Calculated properties

## ordered Hf0.5Zr0.5Si0.5Ge0.5O4 (space group I-4), vanadium at the Zr position, 1 in every 4 substituted
GGA-PBE results
lattice constant a: 4.824 Å
lattice constant c: 10.51 Å
mean distance from the doped site to its 8 nearest neighbours: 2.136 Å
change in volume per atom: -1.666 %